formula & symmetry & system & method & remark & result \\
\hline
indium gallium zinc oxide (InGaZnO$_{4}$) & No. 10 & F–Hf defect pair (F$_{i}$–Hf$_{In}$), row-ordered Ga/Zn, charge state 0, at the In site coordinated by 6 O (2.17–2.23 Å) & r2SCAN & such values missed their lab check, which had only other elements & initial-state Zn 2p binding-energy shift from the perfect crystal (mean over 2 atoms 2.5 Å from the defect's centre) -0.08 eV; initial-state In 3d binding-energy shift from the perfect crystal (one atom 2.7 Å from the defect's centre) 0.17 eV; initial-state Ga 2p binding-energy shift from the perfect crystal (one atom 3.4 Å from the defect's centre) 0.00 eV; initial-state Ga 2p binding-energy shift from the perfect crystal (one atom 4.7 Å from the defect's centre) 0.31 eV; initial-state In 3d binding-energy shift from the perfect crystal (one atom 5.0 Å from the defect's centre) -0.27 eV \\
wurtzite ZnO & P63mc & Cu on Zn's site next to interstitial Zn, charge +1 & r2SCAN & such values missed their lab check, which had only other elements & initial-state Zn 2p binding-energy shift from the perfect crystal (one atom 1.1 Å from the defect's centre) 1.58 eV; initial-state Zn 2p binding-energy shift from the perfect crystal (mean over 2 atoms 3.1 Å from the defect's centre) 0.66 eV; initial-state Zn 2p binding-energy shift from the perfect crystal (one atom 3.2 Å from the defect's centre) 0.74 eV; initial-state Zn 2p binding-energy shift from the perfect crystal (one atom 3.4 Å from the defect's centre) 0.31 eV; initial-state Zn 2p binding-energy shift from the perfect crystal (mean over 2 atoms 3.5 Å from the defect's centre, the lower in value of 2 sorts there) 0.76 eV; initial-state Zn 2p binding-energy shift from the perfect crystal (one atom 3.5 Å from the defect's centre, the higher in value of 2 sorts there) 0.89 eV \\